DFT results

Formula & Symmetry & Functional & Average volume per atom [Å³ per atom] \\
\hline
Ba2AlPaO6 & Fm-3m & r2SCAN meta-GGA & 14.2 \\